1. MoTi [Pm-3m], (110) surface, 8.8 Å film: PET-OMat-S (machine-learned potential) surface energy γ 1.9 J/m2
2. PtPdGeSi [Pmn21, no. 31], (1 0 0) facet, film 7.1 angstroms in thickness: DFT (PBE) (remark: doubtful: it includes the strain energy of another functional's geometry) surface energy γ 1.4 J/m2
3. AuCu3-type Bi3La, (1 1 1) facet, film 5.8 angstroms in thickness: vdW-DF2 surface energy γ 0.4 J/m2
4. Pt4Pd [C2/m], (100) surface, 8.0 Å film: EAM (force field) surface energy γ 2.3 J/m2
5. InAgTe2 [R3m, no. 160], (11-20) facet, film 9.2 angstroms in thickness: PET-OMAD-S (machine-learned potential) surface energy γ 0.2 J/m2
6. YB12 [Fm-3m, no. 225], (0 0 1) facet, film 11.2 angstroms in thickness: DFT-LDA (remark: doubtful: it includes the strain energy of another functional's geometry) surface energy γ 4.0 J/m2
7. Te [Cmmm, no. 65], (1 0 0) facet, film 9.0 angstroms in thickness: PET-OMAD-S (machine-learned potential) surface energy γ 0.4 J/m2
8. CoFeB2 [Pmc21, no. 26], (0 1 0) facet, film 3.9 angstroms in thickness: DFT (PBEsol) surface energy γ 3.3 J/m2
9. 2H-InAs, (10-10) facet, film 14.9 angstroms in thickness: WC (remark: doubtful: it includes the strain energy of another functional's geometry) surface energy γ 0.5 J/m2 [experiment: InAs (F-43m): surface energy 0.43 J/m² (single crystal, (110) face, indentation)]
10. LaCN2Cl [P21/m], (010) surface, 6.0 Å film: SevenNet-0 (machine-learned potential) surface energy γ 0.5 J/m2
11. Ni3Pd2 [Immm, no. 71], (0 0 1) facet, film 13.5 angstroms in thickness: MEAM (force field) surface energy γ 1.8 J/m2
12. Hg2Cd2SeTe3 [R3m, no. 160], (11-20) facet, film 6.9 angstroms in thickness: PET-OMAD-S (machine-learned potential) surface energy γ 0.2 J/m2
13. Ta2W [Fmmm, no. 69], (0 1 0) facet, film 4.6 angstroms in thickness: DFT (PBEsol) surface energy γ 2.9 J/m2
14. NbNiO4 [P2/c, no. 13], (0 0 1) facet, film 9.9 angstroms in thickness: optB88-vdW (remark: doubtful: it includes the strain energy of another functional's geometry) surface energy γ 1.3 J/m2
15. GeSiO4 [P21/c, no. 14], (0 0 1) facet, film 4.7 angstroms in thickness: PET-OMAD-S (machine-learned potential) surface energy γ 1.0 J/m2
16. Al3GaInAs5 [Imm2, no. 44], (1 0 0) facet, film 4.1 angstroms in thickness: DFT (PBEsol) surface energy γ 0.6 J/m2